[r2SCAN] ZrNbO4 in I41md: E_f = -3.2 eV atom⁻¹
[HSE06] Zn6S5Se in C2, (100) facet, 5.7 Å thick: EA = 3.2 eV
[SevenNet-l3i5 (machine-learned potential)] Sr3MnN3 in Cmcm, Pt-for-Mn substitution (Pt_Mn), substituted fraction x = 1/4: ΔE_sub = 0.6 eV
[SOGGA] CoPd2 in I4/mmm, (001) facet, 22.2 Å thick (remark: doubtful: it includes the strain energy of another functional's geometry): specific surface energy = 1.9 J/m2
[WC] Nb6PtAg in Pm-3, Ni substituting for Pt, 1 in 4: average DOS within approximately ±0.4 eV of the Fermi level = 1.073 states/eV per atom
[MACE-MPA-0 (machine-learned potential)] V6Mo2Mn in C2/m: mean atomic volume = 14 A^3/atom
[PBEsol] lutetium dodecaboride (LuB12) in Fm-3m, (001) facet, 7.4 Å thick: specific surface energy = 4.0 J/m2
[BLYP+U] CdZnGeO4 in I212121, Sn-for-Ge substitution (Sn_Ge), substituted fraction x = 1/4 (remark: doubtful: it relaxed to a cell whose proportions differ from the given one's by over 8%): calculated largest spacing between adjacent energy levels near the Fermi level = 1.196 eV, calculated occupied-unoccupied gap = 1.196 eV
[r²SCAN+rVV10+SOC] TiSn3S4Te4 in Cm, I-for-Te substitution (I_Te) (site 1 of 3), substituted fraction x = 1/8: ΔE_sub = -0.8 eV
[HSEsol] Li3YAs2 in P-3m1: calculated bandgap = 0.6 eV
[PBEsol] Mg2Cd2S3Se in Cmmm, neutral Se vacancy defect (Vac_Se), 32-atom supercell, referenced to the pure elements: formation enthalpy = 2.6 eV
[HSE06] FrLiHgS2 in I-4m2, neutral Li vacancy defect (Vac_Li), supercell size: 25 atoms: calculated largest spacing between adjacent energy levels near the Fermi level = 2.095 eV, calculated occupied-unoccupied gap = 0.000 eV
[HSE06] Y6ScInN8 in P2/m: calculated largest spacing between adjacent energy levels near the Fermi level = 1.442 eV, calculated occupied-unoccupied gap = 1.442 eV
[optPBE-vdW] V2TaMoS8 in Imm2 (remark: doubtful: the average over energy may be far from the value at the Fermi level itself, and can even change the other way): average DOS within approximately ±0.4 eV of the Fermi level = 0.472 states/eV per atom
[r2SCAN] LaBiO2Se in P21/m, (010) facet, 6.1 Å thick: specific surface energy = 0.7 J/m2
[r²SCAN+SOC] Y2CuGa in Fm-3m, (110) surface, 9.9 Å film (remark: doubtful): average DOS within approximately ±0.2 eV of the Fermi level = 0.672 states/eV per atom